Computed values

HSE06 predicts that Ti5Rh4Pd (P4/mmm) has a calculated band gap of 0.00 eV.
HSE06 gives Al5InGa6O18 (aluminum indium gallium oxide) (P1) a calculated band gap of 4.68 eV.